First-principles data

formula	symmetry	method	density of states within about 0.2 eV of the Fermi level [states/eV per atom]
Ge2S3	C2/m	optB86b-vdW	0.372
Pd4NbTa	Pmmm, no. 47	r2SCAN+SOC	0.600